DFT-r2SCAN run on SiO₂ on strained Si₀.₇₅Ge₀.₂₅(001), lattice-matched in-plane to Si, Si dangling bond (backed by two Si and one Ge, a model of the Pb1 centre) with added S near the interface, z = 1.0 Å into Si₀.₇₅Ge₀.₂₅, with z = 0 at interface 1 (remark: one site in one model; the site was built around H, so may be tight; a lower structure may be missing; the passivant also bonds to other atoms; its rebonding leaves an atom further out short of a bond; its depth differs with its charge; not checked against measurements) finished: passivation reaction energy (negative if exothermic) exchanging atoms with orthorhombic S8 (Fermi level at mid-gap of Si0.75Ge0.25) = -1.31 eV, passivation reaction energy (negative if exothermic) from H2S, releasing H2 (Fermi level at mid-gap of Si0.75Ge0.25) = -1.03 eV